Simulation summary

Calculations on a surface S atom (bonded to Ge, and to Si of the adsorbate; 0.1 Å above the adsorbate-free surface's top heavy atom) beside the adsorbed product of the step S-H* + SiH3(NiPr2) → S-SiH3* + HNiPr2 on dimerized Ge(100) (2×1) fully covered by SH/H pairs, one per dimer, with the SH groups in line along one side of the row (at a coverage of 0.78/nm²) with r2SCAN ΔSCF on r2SCAN+rVV10 geometries (remark: its lab check passed, but had no case like this; the product may have lower forms) yield a binding energy Eb of the sulfur 2p3/2 level with respect to the vacuum level of the surface without adsorbates (calibrated to one measured line) of 166.87 eV.